polar orthorhombic (Pca21) Hf0.5Zr0.5O2 with Ca on 3.12% of the cation sites and compensating vacancies on 1.56% of the O sites, (111) film at 0% biaxial strain, one quasi-random Zr16Hf15CaO63 cell | r2SCAN+rVV10 | average effective coordination number of Ca 6.0 | average bond length lav of Ca 2.299 angstrom | average effective coordination number of Hf 6.7 | average bond length lav of Hf 2.129 angstrom | average effective coordination number of Zr 6.6 | average bond length lav of Zr 2.143 angstrom
Ca-doped tetragonal (P42/nmc) HfO2 with Ca on 3.12% of cation sites and compensating vacancies on 1.56% of O sites, εxx = εyy = -2% referred to the polar phase's (111) plane, this phase's own lowest-energy orientation, one SQS realization, Hf31CaO63 | r2SCAN+rVV10 (remark: the tetragonal cell is distorted, and is tetragonal only on average) | average effective coordination number of Ca 6.5 | average bond length lav of Ca 2.327 angstrom | average effective coordination number of Hf 6.3 | average bond length lav of Hf 2.120 angstrom | average effective coordination number of O 3.2 | average bond length lav of O 2.126 angstrom